First-principles data

Formula & Space group & Case & Method & Remark & Result \\
\hline
reaction Ru(C6H6)(chd)* → Ru(cyclo[CCHCHCHCHCH])(chd)* + H* on Ru(0001) precovered with 1.3 C6H6 per nm² & - & 1.59 nm² cell, chd: 1,3-cyclohexadiene & rev-vdW-DF2 & this method missed its lab check on clean surfaces' barriers; the barrier may be too high, as the path starts above the reactants' lowest state; any barrier to entering the layer is left out & ETS − E(gas-phase reactant) -0.61 eV \\
sapphire (Al2O3) & - & (F_O–V_Al) defect complex, charge -2, atom: O with 3 Al at 1.76 to 1.84 Å, 2.1 Å from the defect & r²SCAN & - & ground-state partial charge on oxygen from Bader analysis -1.64 e; Δq_Bader(O) relative to the pristine bulk 0.03 e \\
surface reaction SiHF2* → SiHF* + F* on the Si-terminated PtSi(011) surface (axes b < a < c) & - & - & rev-vdW-DF2 & - & Si–F distance in the transition state, breaking bond 2.29 angstrom; magnitude of the imaginary frequency at the transition state in the rigid-slab approximation 96 cm⁻¹; net charge on the adsorbate at the saddle point (Bader partitioning) -0.22 e; ZPE correction to the forward barrier -0.04 eV \\
monoclinic ZrO2 & P21/c & F on O's site next to N on O's site, charge 0, on the O site with 3 Zr at 2.05 to 2.16 Å and the O site with 4 Zr at 2.15 to 2.27 Å, atom: F with 3 Zr at 2.13 to 2.32 Å, 1 N at 2.55 Å and 3 O at 2.55 to 2.74 Å, part of the defect & r²SCAN & - & ground-state partial charge on fluorine from Bader analysis -0.80 e \\
amorphous SiO2 surface with an OH density of 4.1 nm⁻² & - & reaction O-H* + Ta(NMe2)5 → O-Ta(NMe2)4* + HNMe2 (Ta(NMe2)5 = pentakis(dimethylamido)tantalum) at a full inhibitor layer of acetic acid (bound by AcOH + OH* → C2H3O2* + H2O; 3.4 per nm²), less one molecule per cell,, 1.45 nm² supercell, gas pressure 10 Pa & transition-state theory on optB88-vdW//r²SCAN+rVV10 & not checked against measurements; from a constrained structure, not a true saddle; one patch of a glass that a learned potential made; the slab has a lower form; with estimated vibrations & Arrhenius Ea of the reaction from the adsorbed state at 250 °C 0.15 eV; base-10 logarithm of the unimolecular rate constant from the adsorbed state in s⁻¹ at 250 °C 11.3; lg of the reactive collision probability at the surface at 250 °C -1.6 \\
the transition state in the aqueous cleavage of the Hf-O bond of HfF3-OSi(OH)3 (a cluster model of a silicate of Hf) by acid hydrolysis with H3O⁺ & - & 3 further explicit waters, etchant at 1 mol/L, hydrolysis; at this point: Hf-O breaks & B3LYP-D4/C-PCM & - & length of the Hf–O bond to the leaving group 2.864 angstrom; magnitude of the imaginary vibrational frequency 117 cm⁻¹ \\
8-formula-unit perovskite SrTiO3 cell containing 1 Bi and 1 Li in place of Sr atoms & - & lowest arrangement found, stress-free, space group P4mm, pseudocubic axes a ≤ b ≤ c, single domain at 0 K and fixed strain & PBEsol & the same calculation in r2SCAN+rVV10 missed its lab check; the cell is polar, so this may be a frozen ferroelectric's response; omits the quantum motion that keeps real SrTiO3 non-polar & mean static relative permittivity 78.7; static κ along the a axis 104; static permittivity in the b direction 104; static k value in the c direction 28.6 \\
the reaction CH2CH(CH2)O* → CH2CHCH2* + O* on Ir(211) & - & - & RPBE//rev-vdW-DF2 & not checked against measurements & ΔrE for separately adsorbed species -1.56 eV \\